When a surface Cu atom (bonded to 9 Cu, and to I of the adsorbate; level with the adsorbate-free surface's top heavy atom; one of 5 alike) beside reacted SiH2I2 (split into H2ISi (on Cu) and I (on Cu)) on adsorbate-free Cu(111) (coverage 1.14 × 10¹⁴ cm⁻²) is calculated with r²SCAN+rVV10 (remark: other products may be lower), the shortest bond length Cu-Cu is 2.50 Å, the longest bond length Cu-Cu is 2.59 Å and the bond length Cu-I (to the adsorbate) is 2.67 Å.